{"formula": "Ga vacancy near the interface of Al2O3 on GaN(0001)", "case": "0.8 Å into the GaN from interface 1, the Ga face, (0001), of GaN against Al2O3, at a site bonded to 3 N + 1 O, Fermi level at the VBM of GaN, against α-Ga", "xc": "HISS", "remark": "one site in one model; a broken-symmetry spin state; a hybrid's energy for a metal is a doubtful reference; not checked against measurements", "formation energy, charge state 0 [eV]": 7.32}
{"formula": "conversion of singlet octahedral [HfCl(OH)4(H2O)]⁻ to singlet trigonal bipyramidal [HfCl(OH)4]⁻ in aqueous solution", "case": "balanced with H2O(l)", "xc": "r2SCAN-D4/SMD//B3LYP-D4 with no outer waters", "remark": "not checked against measurements", "standard Gibbs energy change at 25 °C [kJ mol⁻¹]": 8.6}
{"formula": "the gas-phase ion-pair formation e⁻ + CoCl2Br → CoCl2⁺ + Br⁻ + e⁻", "xc": "r2SCAN-D4//ωB97X-D3(BJ)", "remark": "not checked against measurements", "0 K thermochemical limit for the reaction [eV]": 8.66}
{"formula": "gaseous Ti(NH2)3", "case": "name: triamidotitanium", "xc": "r2SCAN-D4//ωB97X-D3(BJ)", "remark": "not checked against measurements; a ground state's spin is unsure; more diffuse functions might bind the anion more; the ion is at best metastable", "EA_adiab [eV]": -0.15, "vertical detachment energy (VDE) of the anion [eV]": 0.22}